{"formula": "amorphous InGaZnO4", "case": "O atom (bonded to 1 Ga and 2 Zn; 2.89 Å from the defect) at an O vacancy (charge 0; the missing O was bonded to 1 In and 3 Zn; nearest metals Zn at 1.6 Å, Zn at 1.8 Å, In at 1.9 Å, Zn at 2.5 Å and Ga at 3.3 Å)", "xc": "HSE06 on r2SCAN geometries", "remark": "such values missed their lab check; a learned potential made the glass", "oxygen-17 quadrupolar coupling C_Q [MHz]": 5.63}
{"formula": "amorphous In-Ga-Zn oxide (In:Ga:Zn = 2:1:2)", "case": "O atom (bonded to 1 In, 1 Ga and 2 Zn; 2.90 Å from the defect) (the lower in coupling of 2 such) at an O vacancy (charge 0; the missing O was bonded to 1 In, 1 Ga and 1 Zn; nearest metals Ga at 1.5 Å, Zn at 1.6 Å, In at 2.2 Å, Zn at 3.3 Å and Zn at 3.4 Å)", "xc": "DFT-r2SCAN", "remark": "such values missed their lab check; a learned potential made the glass", "oxygen-17 quadrupolar coupling C_Q [MHz]": 2.00, "η_Q": 0.81}